{"compound": "VIn₁₅", "space_group": "C2", "system": "distant dopant pair", "method": "r²SCAN", "remark": "doubtful: the cell, or its vacuum, may be too small for this result", "interaction energy of the pair (negative for attraction) [eV]": -0.133}
{"compound": "In3Ga9Al12Ge2As22", "space_group": "Cm", "system": "far pair", "method": "LDA", "remark": "doubtful: it includes the strain energy of another functional's geometry", "interaction energy of the pair (negative for attraction) [eV]": -0.561}
{"compound": "Ga5SiP2As3Sb", "space_group": "P1", "system": "close pair", "method": "HSE06", "remark": "doubtful: it includes the strain energy of another functional's geometry", "interaction energy of the pair (negative for attraction) [eV]": -0.121}
{"compound": "Mg₇PdC₄", "space_group": "Immm", "system": "small pair separation", "method": "r²SCAN", "interaction energy of the pair (negative for attraction) [eV]": -0.460}
{"compound": "Sc₆Te₅BrS₆", "space_group": "P1̄", "system": "distant dopant pair", "method": "HSE06", "remark": "doubtful: it includes the strain energy of another functional's geometry", "interaction energy of the pair (negative for attraction) [eV]": -0.303}
{"compound": "Mg3Cd3Hg9P2Te13", "space_group": "P1", "system": "far pair", "method": "N12", "remark": "doubtful: it includes the strain energy of another functional's geometry", "interaction energy of the pair (negative for attraction) [eV]": -0.264}
{"compound": "Hf₆Zn₅CoN₂", "space_group": "Ima2", "system": "middle pair", "method": "PET-OMAD-S (machine-learned potential)", "interaction energy of the pair (negative for attraction) [eV]": -0.060}
{"compound": "Ta₉Zn₂Pd₂₅", "space_group": "Immm", "system": "middle pair", "method": "rev-vdW-DF2", "remark": "doubtful: it includes the strain energy of another functional's geometry", "interaction energy of the pair (negative for attraction) [eV]": 0.051}